{"formula": "CH₃CH(C)NC(CH₃)O* dissociation into CH₃C(O)N* and CH₃CHC* on Co(0001)", "xc": "harmonic transition-state theory on r2SCAN+rVV10//rev-vdW-DF2", "remark": "the same calculation in rev-vdW-DF2 missed its lab check on barriers", "log10 k_fwd (s⁻¹) at 200 °C": 6.3, "log10 k_fwd (s⁻¹) at 300 °C": 7.5, "log10 k_fwd (s⁻¹) at 400 °C": 8.3, "log10 of the reverse rate coefficient in s⁻¹ per surface site at 300 °C, for unit coverages of the reacting species": 1.5}